When SiH₂I adsorbed on the CH₂CHCH₂-precovered Si-terminated NiSi₂(111) surface (5.2 CH₂CHCH₂/nm²) (slab cell with a surface area of 1.15 nm²) is calculated with optB88-vdW//rev-vdW-DF2 (remark: the same calculation in rev-vdW-DF2 missed its lab check on clean surfaces; the surface itself rearranges; the layer has a lower arrangement that the search missed; the search may have missed a lower arrangement of the layer), the formation energy w.r.t. SiH₄(g) + HI(g) + H₂(g) is -1.09 eV and the change in adsorbate binding energy from the clean surface (positive = weakened, negative = strengthened) is 0.54 eV.
When an N atom (in C6H14N; bonded to 2 C, and to 2 Zn of the surface) of the adsorbed product of the step SiH3* → SiH2* + H* (earlier: SiH3(NiPr2) dissociates at its bond to NiPr2) on wurtzite (B4) ZnO with a bare (10-10) surface (surface coverage 0.75 nm⁻²) is calculated with r2SCAN ΔSCF on r2SCAN+rVV10 geometries (remark: its lab check passed, but had no case like this; the product may have lower forms), the binding energy E_b of the nitrogen 1s level with respect to the vacuum level of the surface without adsorbates (calibrated to one measured line) is 402.57 eV.
When rhenium [P6₃/mmc] (under uniaxial tension along [10-10], all other stress components relaxed) is calculated with DFT (r2SCAN) (remark: in r2SCAN the structure is unstable, or nearly so, even before it's strained), the lateral strain in the [-12-10] direction at 15% elongation is -3.1 %, the lateral strain in the [-12-10] direction at 17.5% elongation is -3.3 %, the lateral strain in the [-12-10] direction at 20% elongation is -3.4 %, the lateral strain in the [-12-10] direction at 22.5% elongation is -3.4 %, the lateral strain in the [-12-10] direction at 25% elongation is -3.3 % and the lateral strain in the [-12-10] direction at 27.5% elongation is -3.1 %.
We ran HSE06 on r2SCAN geometries on bulk BAs (F-43m) in which Zn substitutes for 6.25% of the B (N_Zn = 2.3×10²¹ cm⁻³) (neutral dopants in a periodic supercell, undoped r2SCAN lattice parameters, without SOC) (remark: not checked against measurements) and found that its valence band maximum minus Fermi energy for the pristine crystal with an equal number of holes in the rigid-band picture is 0.592 eV and its N(E_F) of the undoped host with rigid bands at the same hole concentration is 6.4e+21 per eV per cm³.
When the recoil ejection of SiH2 from the surface of HBr-modified Si(100) (5.1 HBr nm⁻² added to the bare p(2×2) buckled-dimer surface) (whole SiH₂ group kicked along the outward surface normal, 2 Si–Si bonds to the surface, group's Si atom 2.05 Å below the topmost atom, 1.18 nm² cell, 0 K) is calculated with HSE06 on r2SCAN geometries (remark: the same calculation in r2SCAN missed its lab check on differences between elements' cohesive energies), the energy required to fully detach neutral SiH₂ without re-optimisation of either fragment is 5.10 eV.
When an O vacancy holding one H (charge 0; as H on metal; the missing O was bonded to 2 Ga and 1 Zn; nearest metals Ga at 1.7 Å, Ga at 1.9 Å, Zn at 2.3 Å, Zn at 3.0 Å and Zn at 3.3 Å) in amorphous Ga-Zn oxide (Ga:Zn = 1:1) is calculated with DFT (r2SCAN) (remark: not checked against measurements; a learned potential made the glass; it may ionize in a larger cell; this form is never the stable one in HSE06), the rms width of the whole ESR spectrum from In, Ga and H hyperfine coupling is 44.4 mT, the standard deviation of the full EPR spectrum due to In, Ga and H hyperfine splittings excluding the largest-contributing nucleus is 26.7 mT and the participation ratio P of the spin distribution (~160-atom cell, whole cell = 1) is 0.057.
When an O vacancy with 2 H atoms added near the interface between amorphous SiO₂ and β-Ga₂O₃(-201) (depth 1.0 Å in β-Ga₂O₃ (from interface 1)) is calculated with DFT (r2SCAN) (remark: one site in one model; includes a wider rearrangement of the stack; its depth differs with its charge; not checked against measurements), the total binding energy with respect to 2 isolated H atoms (positive = stable), with the charge state held at +2 is 5.37 eV, the total binding energy with respect to 2 isolated H atoms (positive = stable), with the charge state held at +1 is 5.37 eV and the binding energy (positive if bound) relative to 2 free H atoms (Fermi level at mid-gap of β-Ga2O3) is 5.37 eV.
When S on O's site next to a vacancy of Ga in beta-Ga2O3 [C2/m] (on the Ga site with 4 O neighbours at a mean 1.84 Å and the O site with 3 Ga neighbours at a mean 1.87 Å, net spin 0 μB at charge +1 and 1 μB at charge 0) is calculated with HISS (remark: one charge is never the lowest (negative U); the same atoms are lower as another defect; a lower electronic state was found; it has rearranged away from the named sites; the host also self-traps holes; such barriers missed their lab check, and real ones can be far lower), the classical barrier to hole trapping by the defect in charge state 0, from configuration-coordinate curves is 0.53 eV.
When an O atom (in CHO2, which has no bond to the surface; bonded to C; accepting 2 H bonds from N; one of 2 alike) of reacted HCOOH (split into CHO2 (with no bond to the surface) and H (on N)) on GaN(0001), with NH2 on three in four of the top Ga atoms and NH3 on the rest (coverage 0.95 per nm²) is calculated with PBEsol ΔSCF on r2SCAN+rVV10 geometries (remark: its lab check passed, but had no case like this; the slab has an unscreened polarization field; the slab's own field lowers the top's lines by roughly 0.2 eV against the substrate's; other products may be lower), the binding energy E_b of the oxygen 1s level with respect to the vacuum level of the surface without adsorbates (calibrated to one measured line) is 534.93 eV.
We ran PBEsol on r2SCAN geometries on vacancy-assisted Sc migration in iridium oxide [P4₂/mnm] (replacing iridium, with an iridium-site vacancy as its partner) (remark: the same calculation in r2SCAN missed its lab check) and found that its activation energy of diffusion at a fixed vacancy concentration is 4.59 eV.
When the reaction O-Cr(C5H5)* + H2O → O-Cr(OH)* + CpH (co-reactant's ligand exchange; following O-H* + CrCp2 → O-Cr(C5H5)* + CpH; the grafted Cr is bonded to one O and one OH of the surface) on hydroxylated (101) surface of α-cristobalite SiO₂, 4.9 OH nm⁻², all single silanols (in-plane supercell area 1.63 nm²) is calculated with ωB97M-V//r2SCAN+rVV10 (remark: not checked against measurements), the ΔE_ads before reaction (negative if bound) is -0.81 eV, the net reaction energy including product desorption, from separated reactants to separated products is 0.73 eV, the reaction energy from separated reactants to adsorbed products, before desorption is -0.45 eV and the desorption energy of the gaseous product is 1.18 eV.
When a defect pair of Hf incorporated on the Ge sublattice and P incorporated on the Ge sublattice (Hf_Ge–P_Ge) in hexagonal germania (charge 0, spin 1/2, about C1 symmetry, nucleus: Ge with 4 O at 1.73 to 1.75 Å, 3.2 Å from the atom with the most spin) is calculated with PBEsol on HSE06 geometries (remark: this charge is never the stable one), the nuclear quadrupole coupling constant C_Q of ⁷³Ge is 10.1 MHz and the spin density integrated over the atom's Voronoi cell is 0.018 electrons.
We ran r2SCAN+rVV10 on rev-vdW-DF2 geometries on an ordered monolayer of the carboxylic acid C7HF5O2 (R-COOH → RCOO* + ½ H2, R = pentafluorophenyl) on bare Ag(111) (remark: this kind of calculation missed its lab check) and found that its packing density with the lowest energy per molecule among 2.78, 3.47 and 3.97 is 3.97 molecules/nm².
When thermally driven rhodium ALD on (211)-oriented Rh with (η5-C5H4Et)Rh(1,5-cod) in the first half-cycle and HCOOH in the second (doses: 10 Pa for 2 s then 100 Pa for 10 s, with 5 s purges, cod: 1,5-cyclooctadiene) is calculated with a mean-field microkinetic model on optB88-vdW//rev-vdW-DF2 (worse than guessing on published processes) (remark: this model missed its lab check; every site acts as a step edge in the model; the precursor already loosens a ligand as it lands; the model has no sink for the precursor's carbon, so any that stays limits growth; near this end, the cycles swing, perhaps falsely, and their mean is taken), the lowest deposition temperature within the ALD window, scanned from 50 to 400 °C is 375 °C.
When bulk ZnTe (F-43m) in which 1.56% of the zinc sites are occupied by indium (impurity density 2.8×10²⁰ cm⁻³) (neutral dopants in a periodic supercell, lattice constants fixed at the undoped r2SCAN+rVV10 values, without SOC) is calculated with LAK on r2SCAN geometries (remark: not checked against measurements), the calculated mean energy of the in-gap dopant band (majority spin, VBM = 0) is 1.79 eV, the calculated lower edge of the majority-spin in-gap impurity band relative to the VBM is 1.58 eV, the calculated upper limit of the majority-spin band of impurity gap states above the valence-band maximum (VBM) is 1.85 eV, the fractional occupation of the majority-spin impurity band in the band gap is 100 %, the in-gap IB weight on In (majority spin, ↑) is 32 % and the weight on the first coordination shell of In of the majority-spin impurity band (IB) within the bandgap is 50 %.
When the band of the antisymmetric deformation of CH3 bonded to In (4 modes per cell) at the reacting site after the step O-H* + InMe3 → O-InMe2* + CH4 on HfO₂(-111) (monoclinic, hydroxylated, terminal OH 2.3/nm², bridging OH 2.3/nm²) (1.3 nm² per periodic cell) is calculated with r2SCAN+rVV10 (remark: such values missed their lab check in r2SCAN+rVV10; noisy force constants; the product may have lower forms), the ω_harm (lowest mode of the band) is 1422 cm⁻¹ and the max. harmonic freq. in the band is 1456 cm⁻¹.
When Cl on O's site next to Si on Al's site in alpha-Al2O3 [R-3c] (charge -1, spin 1/2, about C1 symmetry, nucleus: O with 3 Al at 1.82 to 1.88 Å and 1 Si at 2.03 Å, 2.03 Å from the atom with the most spin) is calculated with DD-PBE0 on HSE06 geometries, the Fermi contact hyperfine coupling a_iso of ¹⁷O is -42.7 MHz, the ¹⁷O dipolar hyperfine coupling T (A∥ = a_iso + 2T) is -8.65 MHz, the ¹⁷O quadrupole coupling constant is -2.11 MHz and the spin density integrated over the atom's Voronoi cell is 0.058 electrons.
When Si on P's site at the P core of the perfect 60° dislocation in GaP [F-43m] (Burgers vector 1/2⟨110⟩, line along ⟨110⟩, glide plane (111), core structure: glide set, with a 5/7 ring and a single period, one defect per 15.4 Å of line) is calculated with dielectric-dependent r2SCAN hybrid on r2SCAN geometries (remark: the same calculation in r2SCAN missed its lab check in Si; includes the potential of a charged line, which depends on the cell), the segregation energy from the bulk (charge state -1) to the dislocation core (charge state +1), Fermi level at mid-gap, sign chosen so that positive means attraction is 0.92 eV.
When an interstitial O2 molecule in amorphous InGaZnO4 of low density (5.53 g/cm³) (mean over sites beside voids) is calculated with r2SCAN + transition-state theory (remark: a learned potential made the glass; not checked against measurements; it may sooner change its charge at most sites; a lower hop is often missed; one hop doesn't show how mobile it is), the log10 rate of the lowest-barrier O₂ diffusion hop, in s⁻¹, charge state 0, T = 100 °C is -8.2, the log10 rate of the lowest-barrier O₂ diffusion hop, in s⁻¹, charge state 0, T = 250 °C is -2.7 and the log10 rate of the lowest-barrier O₂ diffusion hop, in s⁻¹, charge state 0, T = 400 °C is 0.4.
We ran r2SCAN+rVV10 with HSE06 band edges on an interstitial Au atom (Auᵢ) in zinc blende cadmium telluride [F-43m] (using elemental reference phases for the atomic chemical potentials) (remark: a lower state may be missing; not checked against measurements) and found that its formation energy with the Fermi level at midgap is 1.08 eV and its stable charge state q at midgap E_F is 1 e.
When the band of the antisymmetric C-H stretch of CH3 bonded to N (mixed with the C-H stretch of CH3 bonded to N; the 2nd highest in wavenumber of 3 such; 7 modes per cell) at the reacting site after the step Hf(NMe2)4 → Hf(NMe2)3* + NMe2* on bare AlN(10-10) surface (0.9 nm² per periodic cell) is calculated with rev-vdW-DF2 (remark: the product may have lower forms), the intensity-weighted mean harmonic frequency is 2914 cm⁻¹.
When an In atom (bonded to 5 O at 2.09 to 2.21 Å) in amorphous In-Ga-Zn oxide (In:Ga:Zn = 3:2:1) (defect-free, quenched sample 4) is calculated with HSE06 on r2SCAN geometries (remark: such values missed their lab check, which had only other elements; a learned potential made the glass), the ¹¹⁵In quadrupolar coupling constant C_Q is 254 MHz.
When the removal of one surface atom as TaO2(g) on initially clean (100) surface of cubic TaN after 7.8 N per nm² were each replaced by 2 O (0.77 nm² slab cell) is calculated with r2SCAN+rVV10 (remark: not checked against measurements; a rebuilt layer, which a real surface needn't reach; an upper bound; r2SCAN+rVV10's magnetism here may be an artefact; the slab may be too thin; the starting surface has a lower form), the energy of removal at the most favourable site found, using surface ligands where any are needed is 8.73 eV.
We ran rev-vdW-DF2 on a single As impurity on a subsurface Ni site 1.7 Å deep in ferromagnetic Ni(100) (remark: this method missed its lab check on pure metals) and found that its incorporation energy of As in place of Ni (As supplied by gaseous AsH₃ minus 3/2 H₂, removed atom added to the ferromagnetic Ni crystal) is -1.21 eV and its energy of the impurity at this site relative to the same kind of site 5.2 Å deep (negative means more stable here) is 0.13 eV.